Calculated properties

HSE06 hybrid DFT run on cubic Sc2O3 (Ia-3), Co_{i} defect (remark: a lower state may be missing; this method missed its lab check on levels) finished: ZPL of the conduction-band-to-defect transition (initial charge state +2) = 2.96 eV, structural relaxation energy after a defect of charge +2 captures an electron = 0.94 eV, average phonon energy ⟨ħω⟩ for electron trapping at a defect of charge +2 = 70 meV, lower bound on the Huang–Rhys factor S for electron capture in charge state +2 = 13.4, configuration-coordinate crossing-point barrier for electron capture by the +2 charge state = 1.10 eV, free-to-bound emission peak (radiative electron capture, initial q = +2) = 2.03 eV
HSE06 hybrid DFT run on BN (F-43m), Rh_{B} defect finished: zero-phonon line for hole capture in charge state -1 = 3.34 eV, relaxation energy E_rel (hole capture, initial charge -1) = 0.38 eV, mean phonon energy of the q → q + 1 hole-capture transition with q = -1 = 151 meV, lower limit of the Huang-Rhys parameter for hole capture at q = -1 = 2.5, crossing-point barrier for nonradiative multiphonon hole capture by the center in charge state -1 = 5.74 eV, Eem (radiative h⁺ capture, initial charge -1) = 2.96 eV
HSE06 hybrid DFT run on ferroelectric LiTaO3, C_{i} defect (remark: a lower state may be missing; a charge may not be stable; this method missed its lab check on levels) finished: zero-phonon line for hole capture in charge state -1 = 4.31 eV, relaxation energy E_rel (hole capture, initial charge -1) = 1.17 eV, mean phonon energy of the q → q + 1 hole-capture transition with q = -1 = 96 meV, lower limit of the Huang-Rhys parameter for hole capture at q = -1 = 12.2, crossing-point barrier for nonradiative multiphonon hole capture by the center in charge state -1 = 2.12 eV, Eem (radiative h⁺ capture, initial charge -1) = 3.14 eV
r2SCAN with HSE06 band edges run on Si2CN4 (Aea2), Hf_{Si} defect (remark: may be too deep; the carriers may be the host's own; a charge may not be stable) finished: zero-phonon line for hole capture in charge state -2 = 4.51 eV, relaxation energy E_rel (hole capture, initial charge -2) = 2.51 eV, mean phonon energy of the q → q + 1 hole-capture transition with q = -2 = 45 meV, crossing-point barrier for nonradiative multiphonon hole capture by the center in charge state -2 = 0.40 eV, emission bandwidth at 300 K for hole capture by a center of charge -2 = 0.95 eV
r2SCAN with HSE06 band edges run on InAlP2 (P-4m2), interstitial Ta (remark: a lower state may be missing) finished: ZPL of the conduction-band-to-defect transition (initial charge state +2) = 1.15 eV, structural relaxation energy after a defect of charge +2 captures an electron = 0.14 eV, average phonon energy ⟨ħω⟩ for electron trapping at a defect of charge +2 = 37 meV, lower bound on the Huang–Rhys factor S for electron capture in charge state +2 = 3.8, configuration-coordinate crossing-point barrier for electron capture by the +2 charge state = 1.86 eV, emission FWHM at 300 K for electron capture in charge state +2 = 0.21 eV
HSE06 hybrid DFT run on zinc-blende GeSi (F-43m), Ca on Si's site (remark: a charge may not be stable) finished: zero-phonon line for hole capture in charge state -2 = 0.62 eV
r2SCAN with HSE06 band edges run on MgZn7Se8 (F-43m), Re_{Mg} defect, ordered alloy finished: ZPL of the conduction-band-to-defect transition (initial charge state +2) = 1.81 eV, structural relaxation energy after a defect of charge +2 captures an electron = 0.20 eV, average phonon energy ⟨ħω⟩ for electron trapping at a defect of charge +2 = 23 meV, lower bound on the Huang–Rhys factor S for electron capture in charge state +2 = 8.5, configuration-coordinate crossing-point barrier for electron capture by the +2 charge state = 3.30 eV, emission FWHM at 300 K for electron capture in charge state +2 = 0.25 eV
DD-RSH-CAM run on InAl3P4 (P-43m), W_{Al} defect, ordered alloy finished: zero-phonon line for hole capture in charge state 0 = 1.50 eV, relaxation energy E_rel (hole capture, initial charge 0) = 0.20 eV, mean phonon energy of the q → q + 1 hole-capture transition with q = 0 = 40 meV, lower limit of the Huang-Rhys parameter for hole capture at q = 0 = 4.9, crossing-point barrier for nonradiative multiphonon hole capture by the center in charge state 0 = 2.15 eV, Eem (radiative h⁺ capture, initial charge 0) = 1.30 eV
DD-RSH-CAM run on CuAu-ordered GaAlAs2 (P-4m2), vanadium (V, which isn't a vacancy) on Ga's site, an ordered alloy (remark: this method missed its lab check on levels) finished: zero-phonon line for hole capture in charge state -1 = 1.30 eV, relaxation energy E_rel (hole capture, initial charge -1) = 0.23 eV, mean phonon energy of the q → q + 1 hole-capture transition with q = -1 = 28 meV, lower limit of the Huang-Rhys parameter for hole capture at q = -1 = 8.2, crossing-point barrier for nonradiative multiphonon hole capture by the center in charge state -1 = 1.29 eV, Eem (radiative h⁺ capture, initial charge -1) = 1.08 eV
DD-RSH-CAM run on Al7BN8 (Cm), Ni_{Al} defect, ordered-alloy cell, site 4b, N coordination number 4, mean interatomic distance to these N atoms 1.90 Å (remark: this method missed its lab check on levels) finished: ZPL of the conduction-band-to-defect transition (initial charge state 0) = 4.00 eV, structural relaxation energy after a defect of charge 0 captures an electron = 1.05 eV, average phonon energy ⟨ħω⟩ for electron trapping at a defect of charge 0 = 83 meV, lower bound on the Huang–Rhys factor S for electron capture in charge state 0 = 12.8, configuration-coordinate crossing-point barrier for electron capture by the 0 charge state = 2.06 eV, free-to-bound emission peak (radiative electron capture, initial q = 0) = 2.95 eV
DD-RSH-CAM run on WO3 (P21/c), Ir_{W} defect finished: zero-phonon line for hole capture in charge state -1 = 2.00 eV, relaxation energy E_rel (hole capture, initial charge -1) = 0.87 eV, mean phonon energy of the q → q + 1 hole-capture transition with q = -1 = 89 meV, crossing-point barrier for nonradiative multiphonon hole capture by the center in charge state -1 = 0.37 eV, Eem (radiative h⁺ capture, initial charge -1) = 1.13 eV, emission bandwidth at 300 K for hole capture by a center of charge -1 = 0.68 eV
r2SCAN with HSE06 band edges run on InN, Pd_{i} defect (remark: an unsure finite-size correction; a lower state may be missing; this method missed its lab check on levels) finished: zero-phonon line for hole capture in charge state +1 = 0.45 eV
DD-RSH-CAM run on InAl3As4 (P-43m), Ba_{Al} defect, ordered alloy (remark: this method missed its lab check on levels) finished: ZPL of the conduction-band-to-defect transition (initial charge state 0) = 1.35 eV, structural relaxation energy after a defect of charge 0 captures an electron = 0.24 eV, average phonon energy ⟨ħω⟩ for electron trapping at a defect of charge 0 = 23 meV, configuration-coordinate crossing-point barrier for electron capture by the 0 charge state = 1.31 eV, free-to-bound emission peak (radiative electron capture, initial q = 0) = 1.11 eV, emission FWHM at 300 K for electron capture in charge state 0 = 0.27 eV
HSE06 hybrid DFT run on rutile GeO2, La_{Ge} defect (remark: not checked against measurements) finished: ZPL of the conduction-band-to-defect transition (initial charge state 0) = 3.01 eV, structural relaxation energy after a defect of charge 0 captures an electron = 1.45 eV, average phonon energy ⟨ħω⟩ for electron trapping at a defect of charge 0 = 71 meV, lower bound on the Huang–Rhys factor S for electron capture in charge state 0 = 20.4, configuration-coordinate crossing-point barrier for electron capture by the 0 charge state = 0.42 eV, free-to-bound emission peak (radiative electron capture, initial q = 0) = 1.56 eV
r2SCAN with HSE06 band edges run on ZrSiO4 (I41/amd), Ce_{Si} defect (remark: not checked against measurements) finished: zero-phonon line for hole capture in charge state -1 = 4.76 eV, relaxation energy E_rel (hole capture, initial charge -1) = 0.94 eV, mean phonon energy of the q → q + 1 hole-capture transition with q = -1 = 76 meV, lower limit of the Huang-Rhys parameter for hole capture at q = -1 = 12.4, crossing-point barrier for nonradiative multiphonon hole capture by the center in charge state -1 = 3.88 eV, emission bandwidth at 300 K for hole capture by a center of charge -1 = 0.66 eV
DD-RSH-CAM run on c-BAs, I_{As} defect finished: zero-phonon line for hole capture in charge state +1 = 0.95 eV, relaxation energy E_rel (hole capture, initial charge +1) = 0.21 eV, mean phonon energy of the q → q + 1 hole-capture transition with q = +1 = 66 meV, lower limit of the Huang-Rhys parameter for hole capture at q = +1 = 3.2, crossing-point barrier for nonradiative multiphonon hole capture by the center in charge state +1 = 0.64 eV, Eem (radiative h⁺ capture, initial charge +1) = 0.73 eV
HSE06 hybrid DFT run on MgZnO2 (Pmc21), Ag on Mg's site, an ordered alloy finished: ZPL of the conduction-band-to-defect transition (initial charge state 0) = 2.14 eV, structural relaxation energy after a defect of charge 0 captures an electron = 1.04 eV, average phonon energy ⟨ħω⟩ for electron trapping at a defect of charge 0 = 55 meV, lower bound on the Huang–Rhys factor S for electron capture in charge state 0 = 19.0, configuration-coordinate crossing-point barrier for electron capture by the 0 charge state = 0.29 eV, free-to-bound emission peak (radiative electron capture, initial q = 0) = 1.10 eV
HSE06 hybrid DFT run on zinc blende ZnS, Ge_{Zn} defect (remark: a charge may not be stable) finished: zero-phonon line for hole capture in charge state 0 = 1.72 eV, relaxation energy E_rel (hole capture, initial charge 0) = 0.56 eV, mean phonon energy of the q → q + 1 hole-capture transition with q = 0 = 33 meV, lower limit of the Huang-Rhys parameter for hole capture at q = 0 = 17.0, crossing-point barrier for nonradiative multiphonon hole capture by the center in charge state 0 = 0.59 eV, Eem (radiative h⁺ capture, initial charge 0) = 1.16 eV
DD-RSH-CAM run on zinc-blende BP (F-43m), Ce on B's site (remark: not checked against measurements) finished: zero-phonon line for hole capture in charge state 0 = 0.99 eV, relaxation energy E_rel (hole capture, initial charge 0) = 0.10 eV, mean phonon energy of the q → q + 1 hole-capture transition with q = 0 = 53 meV, lower limit of the Huang-Rhys parameter for hole capture at q = 0 = 1.8, crossing-point barrier for nonradiative multiphonon hole capture by the center in charge state 0 = 2.00 eV, Eem (radiative h⁺ capture, initial charge 0) = 0.89 eV
r2SCAN+rVV10 with HSE06 band edges run on rock salt PbS, Ge_{S} defect (remark: a lower state may be missing; this method missed its lab check on levels) finished: ZPL of the conduction-band-to-defect transition (initial charge state -1) = 0.60 eV, structural relaxation energy after a defect of charge -1 captures an electron = 0.16 eV, emission FWHM at 300 K for electron capture in charge state -1 = 0.21 eV
DD-RSH-CAM run on wurtzite BeO (P63mc), Se_{O} defect finished: ZPL of the conduction-band-to-defect transition (initial charge state +1) = 8.12 eV, structural relaxation energy after a defect of charge +1 captures an electron = 1.58 eV, average phonon energy ⟨ħω⟩ for electron trapping at a defect of charge +1 = 92 meV, lower bound on the Huang–Rhys factor S for electron capture in charge state +1 = 17.1, configuration-coordinate crossing-point barrier for electron capture by the +1 charge state = 6.79 eV, free-to-bound emission peak (radiative electron capture, initial q = +1) = 6.55 eV
r2SCAN with HSE06 band edges run on Ga7AlAs8 (F-43m), Sr_{Al} defect, ordered alloy (remark: this method missed its lab check on levels) finished: ZPL of the conduction-band-to-defect transition (initial charge state 0) = 0.98 eV, structural relaxation energy after a defect of charge 0 captures an electron = 0.24 eV, average phonon energy ⟨ħω⟩ for electron trapping at a defect of charge 0 = 18 meV, lower bound on the Huang–Rhys factor S for electron capture in charge state 0 = 13.4, configuration-coordinate crossing-point barrier for electron capture by the 0 charge state = 0.58 eV, emission FWHM at 300 K for electron capture in charge state 0 = 0.27 eV
r2SCAN+rVV10 with HSE06 band edges run on cristobalite-like GeSe2 (I-42d), Pb_{Ge} defect finished: zero-phonon line for hole capture in charge state -2 = 1.56 eV, relaxation energy E_rel (hole capture, initial charge -2) = 0.45 eV, mean phonon energy of the q → q + 1 hole-capture transition with q = -2 = 15 meV, lower limit of the Huang-Rhys parameter for hole capture at q = -2 = 29.5, crossing-point barrier for nonradiative multiphonon hole capture by the center in charge state -2 = 0.69 eV, emission bandwidth at 300 K for hole capture by a center of charge -2 = 0.36 eV
r2SCAN+rVV10 with HSE06 band edges run on rhombohedral Bi2Se3, Ta_{i} defect (remark: a lower state may be missing; an unsure finite-size correction; a charge may not be stable; this method missed its lab check on levels) finished: zero-phonon line for hole capture in charge state +4 = 0.44 eV, relaxation energy E_rel (hole capture, initial charge +4) = 0.20 eV
DD-RSH-CAM run on orthorhombic Sb2S3, Mo_{Sb} defect, Wyckoff 4c, CN = 5 (S), d_avg = 2.70 Å (remark: a charge may not be stable) finished: ZPL of the conduction-band-to-defect transition (initial charge state +1) = 1.28 eV, structural relaxation energy after a defect of charge +1 captures an electron = 0.31 eV, average phonon energy ⟨ħω⟩ for electron trapping at a defect of charge +1 = 32 meV, lower bound on the Huang–Rhys factor S for electron capture in charge state +1 = 9.7, configuration-coordinate crossing-point barrier for electron capture by the +1 charge state = 0.75 eV, free-to-bound emission peak (radiative electron capture, initial q = +1) = 0.97 eV
r2SCAN with HSE06 band edges run on luzonite Ga3AlAs4, P_{Ga} defect, ordered alloy finished: zero-phonon line for hole capture in charge state 0 = 0.99 eV, relaxation energy E_rel (hole capture, initial charge 0) = 0.13 eV, mean phonon energy of the q → q + 1 hole-capture transition with q = 0 = 27 meV, lower limit of the Huang-Rhys parameter for hole capture at q = 0 = 4.8, crossing-point barrier for nonradiative multiphonon hole capture by the center in charge state 0 = 1.46 eV, emission bandwidth at 300 K for hole capture by a center of charge 0 = 0.20 eV
DD-RSH-CAM run on hexagonal CdSe, Pd_{Cd} defect finished: zero-phonon line for hole capture in charge state -1 = 1.39 eV
r2SCAN+rVV10 with HSE06 band edges + a polaron self-interaction correction run on Mg3CdTe4 (P-43m), P_{Te} defect, ordered alloy (remark: a charge may not be stable; this method missed its lab check on levels) finished: ZPL of the conduction-band-to-defect transition (initial charge state 0) = 2.05 eV, structural relaxation energy after a defect of charge 0 captures an electron = 0.42 eV, average phonon energy ⟨ħω⟩ for electron trapping at a defect of charge 0 = 30 meV, lower bound on the Huang–Rhys factor S for electron capture in charge state 0 = 14.0, configuration-coordinate crossing-point barrier for electron capture by the 0 charge state = 1.59 eV, emission FWHM at 300 K for electron capture in charge state 0 = 0.37 eV
DD-RSH-CAM run on MgZn3Se4 (P-43m), Na_{Mg} defect, ordered alloy (remark: not converged with the cell's size; a lower state may be missing; a charge may not be stable; this method missed its lab check on levels) finished: ZPL of the conduction-band-to-defect transition (initial charge state 0) = 2.81 eV, structural relaxation energy after a defect of charge 0 captures an electron = 0.48 eV, average phonon energy ⟨ħω⟩ for electron trapping at a defect of charge 0 = 22 meV, lower bound on the Huang–Rhys factor S for electron capture in charge state 0 = 22.4, configuration-coordinate crossing-point barrier for electron capture by the 0 charge state = 2.79 eV, free-to-bound emission peak (radiative electron capture, initial q = 0) = 2.33 eV
r2SCAN with HSE06 band edges run on rhombohedral LaAlO3, Mo_{i} defect (remark: a lower state may be missing; the guest may have taken a host atom's site; an unsure finite-size correction) finished: ZPL of the conduction-band-to-defect transition (initial charge state +4) = 2.71 eV, structural relaxation energy after a defect of charge +4 captures an electron = 1.42 eV, emission FWHM at 300 K for electron capture in charge state +4 = 0.69 eV
r2SCAN with HSE06 band edges run on Zn4SeS3 (P-43m), Sb_{Zn} defect, ordered alloy finished: zero-phonon line for hole capture in charge state 0 = 2.08 eV, relaxation energy E_rel (hole capture, initial charge 0) = 0.53 eV, mean phonon energy of the q → q + 1 hole-capture transition with q = 0 = 20 meV, lower limit of the Huang-Rhys parameter for hole capture at q = 0 = 26.3, crossing-point barrier for nonradiative multiphonon hole capture by the center in charge state 0 = 1.13 eV, emission bandwidth at 300 K for hole capture by a center of charge 0 = 0.40 eV
r2SCAN+rVV10 with HSE06 band edges run on AlSb, substitutional vanadium on the Al site (remark: this method missed its lab check on levels) finished: zero-phonon line for hole capture in charge state -1 = 1.22 eV, relaxation energy E_rel (hole capture, initial charge -1) = 0.15 eV, mean phonon energy of the q → q + 1 hole-capture transition with q = -1 = 23 meV, lower limit of the Huang-Rhys parameter for hole capture at q = -1 = 6.4, crossing-point barrier for nonradiative multiphonon hole capture by the center in charge state -1 = 1.89 eV, emission bandwidth at 300 K for hole capture by a center of charge -1 = 0.21 eV